DFT results

Crystal	Symmetry	Method	Result
Ga5As4Sb	R3m	hybrid DFT (HSE06)	calculated lowest direct band-gap energy E_dir 0.409 eV; directionally averaged hole effective mass (harmonic mean) 0.142 m_e
KRbSe	P42/mmc	B3LYP	calculated lowest direct band-gap energy E_dir 3.160 eV